Ag2 Mg1 S2 Se2 Si1 in No. 7 | r2SCAN | incompressibility 54 GPa
Au1 Cl1 Rb2 in No. 225 | PBEsol | incompressibility 17 GPa
Al9 Nb1 Ti2 in No. 69 | HSE06 | incompressibility 122 GPa
C2 Hf1 N1 V2 in No. 156 | PBEsol | incompressibility 288 GPa
Ba1 Ge1 Te2 in No. 166 | PET-MAD-S 1.6 (machine-learned potential) | incompressibility 42 GPa
Mg2MnHgTe4 in P3m1 | SevenNet-0+D3(BJ) (machine-learned potential) (remark: not the ground state) | incompressibility 37 GPa
Ba3 Cd2 Mg1 O6 in No. 5 | CAM-B3LYP | incompressibility 79 GPa
Ag2 Au1 In1 in No. 123 | MACE-MPA-0 (machine-learned potential) | incompressibility 83 GPa
ordered ScTe₀.₅Se₀.₅ in No. 194 | PBEsol | incompressibility 82 GPa
RbLiMg3O4 in Cm | HISS | incompressibility 87 GPa
Cu1 Ru2 Ta1 in No. 225 | PBEsol | incompressibility 258 GPa
BaMg2AgIn in I4mm | PBEsol | incompressibility 39 GPa